With DFT-r2SCAN, we obtain for La3OsIn [Pm-3m] a volume per atom of 34 A^3/atom. With r²SCAN+U+rVV10, we obtain for MnO(OH) [Pna21] (remark: the magnetic order is undecided) a magnetization M of 1.0 μ_B/atom. Calculations on cubic V2SiS4 [Fd-3m] with DFT-r2SCAN yield a theoretical density of 3.48 g/cm³ and a cohesive energy of 4.72 eV/atom. Calculations on La2CBr2 [R-3m] with DFT-r2SCAN yield a magnetization M of 0.0 μ_B/atom. Calculations on Bi4BrCl3 [Cm] with r²SCAN+rVV10 yield a theoretical density of 6.63 g/cm³ and a cohesive energy of 2.67 eV/atom. Calculations on orthorhombic Cs2CrI3Br [Pmn21] with r²SCAN+U yield a heat of formation of -1.3 eV/atom. With DD-r²SCANH, we obtain for monoclinic B4P2O11 [C2] a calculated E_gap of 11.7 eV. With DFT-r2SCAN, we obtain for tetragonal CsV2Se2F [P4/mmm] a spin polarisation of the current along its most favourable direction of 0.0 %, a maximum altermagnetic splitting ΔE_max of 0.00 eV, an average altermagnetic (AM) splitting of opposite-spin bands of 0.000 eV and an energy gain of the most stable altermagnetic configuration over the lowest non-altermagnetic one of -0.3 meV per magnetic atom.